When a neutral F vacancy (V_F) in monoclinic CsClF2 (C2/m, No. 12) (32-atom cell) is calculated with DFT (r2SCAN), the net spin moment of the cell is 1 μB and the largest spin moment on one atom is 0.466 μB. We ran DFT (PBEsol) on Pb-site Tl (Tl_Pb) (site 2 of 2) in monoclinic ordered Cs1.5Rb0.5CdPb (Pm, No. 6) (1 in 8) and found that its net spin moment of the cell is 1 μB and its largest spin moment on one atom is 0.113 μB. We ran SOGGA11 on a neutral I vacancy (2-fold site) in Zn3PBrI2 (Pm) (28-atom cell) and found that its net spin moment of the cell is 1 μB and its largest spin moment on one atom is 0.290 μB. We ran DFT (r2SCAN) on a neutral Nb vacancy (V_Nb) in orthorhombic NbK3Se2Te2 (Fmm2, No. 42) (32-atom cell) and found that its net spin moment of the cell is 1 μB and its largest spin moment on one atom is 0.235 μB. When a neutral H interstitial in InAl3PAs3 (P3m1) (48-atom cell) is calculated with DFT (PBEsol), the net spin moment of the cell is 0.998 μB and the largest spin moment on one atom is 0.059 μB. When O-site H (H_O) (2-fold site) in monoclinic Ti2In2O7 (C2/m, No. 12) (1 in 21) is calculated with SOGGA11, the net spin moment of the cell is 1 μB and the largest spin moment on one atom is 0.327 μB. We ran DFT (r2SCAN) on Pd-site Au (Au_Pd) in orthorhombic PdCsCl3 (Ibam, No. 72) (1 in 8) and found that its net spin moment of the cell is 1 μB and its largest spin moment on one atom is 0.443 μB. When Zn-site Bi (Bi_Zn) in ilmenite-type TiZnO3 (1 in 8) is calculated with r2SCAN+rVV10, the net spin moment of the cell is 1 μB and the largest spin moment on one atom is 0.208 μB. When Cu-site Au (Au_Cu) in Heusler InCu2Ce (1 in 16) is calculated with v2-sregTM (remark: doubtful), the net spin moment of the cell is 6.03 μB and the largest spin moment on one atom is 0.679 μB. We ran r2SCAN+rVV10 on Li-site Mn (Mn_Li) in tetragonal HgLiCsTe2 (I-4m2, No. 119) (1 in 5) (remark: doubtful: the moment doesn't fit the electron count, so bands are partly filled on this k-mesh) and found that its net spin moment of the cell is 5.111 μB and its largest spin moment on one atom is 4.501 μB. When Zr substituting for Cu in delafossite CuGaO2 (R-3m) (25% Zr) is calculated with PBEsol+U (remark: doubtful: the moment doesn't fit the electron count, so bands are partly filled on this k-mesh), the net spin moment of the cell is 1.12 μB and the largest spin moment on one atom is 0.511 μB. We ran DFT (r2SCAN) on B-site Ni (Ni_B) in cubic CuBC4N4 (P-43m, No. 215) (1 in 4) and found that its net spin moment of the cell is 1 μB and its largest spin moment on one atom is 0.206 μB.